crystal	space group	case	functional	remark	result	lab value
AlAs3GaIn(010) slab	Imm2	d_slab = 6.2 Å	GGA-PBE	-	E_vac − E_CBM 4.7 eV	-
GeSi2N4	P21/m	C substituting for N (site 2 of 4), 1 in 16	PBE+D3	-	net spin magnetization integrated over the cell 0.999 μ_B; largest local magnetic moment (spin contribution) 0.363 μ_B	-
B2C2Y	P4/mbm	substitutional scandium impurity at the yttrium site, sublattice concentration 1/8	rev-vdW-DF2	-	density of states N(E) averaged over approximately EF ± 0.4 eV 0.175 states/eV per atom	-
LuO7Si2Y	C2	substitutional nitrogen impurity at the oxygen site (site 3 of 4), 4.76% N doping	revPBE	-	computed largest Eg near the Fermi energy 3.514 eV; computed energy separation between the highest filled and lowest empty states 0.851 eV	-
BrHgI	P-4m2	substitutional tellurium impurity at the bromine site, 25% Te doping	r2SCAN+D4	-	net spin magnetization integrated over the cell 1 μ_B; largest local magnetic moment (spin contribution) 0.449 μ_B	-
HfS2Se2Sn	Pm	sheet, 1 monolayer	r²SCAN	doubtful	E_vac − EF 6.1 eV	-
GeN2OSi	Cc	-	GLLB-SC	-	computed bandgap energy 5.9 eV	-
MnFeNiPt5	Immm	-	PET-OMat-S (machine-learned potential)	-	formation energy -0.3 eV atom⁻¹	-
AlGaN5ScY2	Cm	-	PET-OMAD-S (machine-learned potential)	doubtful: the cell and its end members may not have kept one structure	alloy formation enthalpy from the Cm parent compounds Y2Sc2AlN5 and Y2Ga2AlN5 25.51 meV per atom	-
rock-salt HfC	Fm-3m	(001) surface, 6.9 Å film	GGA-PBEsol	-	density of states N(E) averaged over approximately EF ± 0.2 eV 0.167 states/eV per atom	-
WPtNi	Imm2	(010) surface, 3.8 Å film	GGA-PBEsol	-	computed bandgap energy 0.0 eV	-
GeO6Si2	C2	substitutional nitrogen impurity at the oxygen site (site 3 of 3), 2.78% N doping	HSE06@PBE	-	computed energy separation between the highest filled and lowest empty states 3.109 eV; net spin magnetization integrated over the cell 1 μ_B; largest local magnetic moment (spin contribution) 0.297 μ_B	-
Ba2IrO4	-	(001) film, ca. 13 Å thick, in the ordered crystal's own setting, outermost Ba sites occupied by Pb	LDA	-	density of states N(E) averaged over approximately EF ± 0.2 eV 0.539 states/eV per atom	-
Cd2MgSSe2	Imm2	substitutional arsenic impurity at the sulfur site, (001) biaxial strain ε∥ = -1.2% (ordered-cell indexing), 1 of 5 sublattice sites	HSE06	doubtful	net spin magnetization integrated over the cell 1 μ_B	-
gallium nitride(10-10) slab	-	d_slab = 5.6 Å	GGA-PBE	-	ionization potential 5.7 eV	GaN (P63mc): ionisation energy 7.5 eV (p-type; sum of electron affinity and band gap)
TiVO4	Cmmm	(010) surface, 13.0 Å film	MACE-MPA-0 (machine-learned potential)	-	surface energy σ 0.3 J/m²	-
Br4Cl5Cs3P2	P1	-	PBEsol+D3(BJ)	doubtful: it includes the strain energy of another functional's geometry	alloy formation enthalpy from the P-3m1 parent compounds Cs3P2Cl9 and Cs3P2Br9 7.394 meV per atom	-
GeHf2O8Si	I-4	-	MACE-MPA-0 (machine-learned potential)	-	Voigt–Reuss–Hill shear modulus 96.49 GPa; Young's modulus E in the Hill approximation 253.0 GPa; elastic stiffness c11 411.2 GPa; elastic stiffness c12 168.2 GPa; elastic stiffness c13 140.2 GPa; elastic stiffness c33 312.1 GPa	-
NbO4Ti(100) slab	I-4m2	d_slab = 5.9 Å	GGA-PBEsol	-	magnetization M 0.0 Bohr magnetons per atom	-
3R-WS2	R3m	sheet, 5 layers	r2SCAN+D3(BJ)	doubtful	E_vac − E_CBM 4.0 eV	-
AlGaScTa	Pmm2	-	GGA-PBEsol	-	incompressibility 119 GPa	-
hafnon (hafnium silicate)	-	(110) surface plane, d_slab = 4.7 Å	GGA-PBE	-	E_vac − E_CBM 3.8 eV	-
AgAl2Cu	Imm2	-	EAM (force field)	doubtful: it relaxed to a cell whose proportions differ from the given one's by over 8%; without LO-TO splitting	highest Γ-point phonon frequency 310 cm⁻¹	-
O6Ta2V	P4_2/mnm	substitutional iron impurity at the vanadium site, sublattice concentration 1/4	GGA-PBEsol	not the ground state	lattice parameter a 4.770 Å; lattice constant c 8.982 Å; ⟨d⟩ from the doped site to its 6 NNs 2.100 Å; change in cell volume per atom 0.161 %	-
potassium hexafluoroplatinate(IV)	P-3m1	(10-10) surface plane, d_slab = 20.4 Å	r²SCAN	doubtful: it includes the strain energy of another functional's geometry	surface energy σ 0.2 J/m²	-
S3SeSn2	-	sheet	RPBE+D3	doubtful: it includes the strain energy of another functional's geometry	mixing energy relative to isostructural SnSe2 and SnS2 sheets 4.450 meV per atom	-
CHfNZr	P3m1	neutral hydrogen interstitial, 36-atom cell, μi = μi(pure element)	vdW-DF-cx	doubtful: it includes the strain energy of another functional's geometry	formation energy E_f 0.4 eV	-
Al3P2As	P3m1	(11-20) surface, 7.8 Å film	LDA	-	ionization potential 5.7 eV	-
HfN6W5	P-31m	neutral hydrogen interstitial, cell size N_atoms = 36	r2SCAN+SOC	-	density of states N(E) averaged over approximately EF ± 0.4 eV 0.392 states/eV per atom	-
AsIn3PSb(100) slab	Imm2	d_slab = 10.9 Å	HSE06	-	computed lowest direct bandgap 1.191 eV	-
TiWO5	Pmn21	(100) surface, 5.7 Å film	vdW-DF-C09	-	ionization potential 6.9 eV	-
GeS2Se2Sn	Pm	-	LDA	doubtful: it includes the strain energy of another functional's geometry	formation energy -0.3 eV atom⁻¹	-